Simulation summary

With rev-vdW-DF2, we obtain for a sheet of MoReS4 (Pm) (1 layer) a DOS within ~0.2 eV of E_F of 0.519 states/eV per atom. With PBEsol, we obtain for NiCo2Si6 (P-3m1) a DOS within ~0.2 eV of E_F of 0.225 states/eV per atom. Calculations on a (001) film of CuAuSn (about 13 Å thick, with Pb for the outermost Sn) with PBE yield a DOS within ~0.2 eV of E_F of 0.424 states/eV per atom. With PBEsol, we obtain for a (100) slab of SrCu2Sb2 (P4/nmm) (4.5 Å film) a DOS within ~0.2 eV of E_F of 0.406 states/eV per atom. Calculations on a sheet of VSe2 (P-3m1) (2 layers) with PBE+D3(BJ) (remark: not the ground state) yield a DOS within ~0.2 eV of E_F of 0.631 states/eV per atom, a DOS spin polarization near E_F of -7.55 % and a maximum site-projected spin moment of 0.461 Bohr magnetons. Calculations on a (001) slab of B27 TiSi (5.0 Å film) with PBE yield a DOS within ~0.2 eV of E_F of 1.267 states/eV per atom. Calculations on a (110) slab of Hf2ZrCN2 (I4mm) (9.1 Å film) with PBEsol yield a DOS within ~0.2 eV of E_F of 0.204 states/eV per atom. Calculations on a (11-20) slab of Si2CGe (P3m1) (5.2 Å film) with r2SCAN yield a DOS within ~0.2 eV of E_F of 0.182 states/eV per atom. Calculations on a (10-10) slab of WMo2 (P-3m1) (15.3 Å film) with LDA yield a DOS within ~0.2 eV of E_F of 0.632 states/eV per atom. With r2SCAN, we obtain for a (100) slab of BaCuSbF (P4/nmm) (9.0 Å film) a DOS within ~0.2 eV of E_F of 0.492 states/eV per atom. Calculations on FeIr3 (Pm-3m) with revPBE (remark: doubtful) yield a DOS within ~0.2 eV of E_F of 1.105 states/eV per atom and an average Fermi velocity of 5.188 10⁵ m/s. Calculations on a (110) slab of TiGeSi (F222) (4.2 Å film) with r2SCAN yield a DOS within ~0.2 eV of E_F of 0.418 states/eV per atom.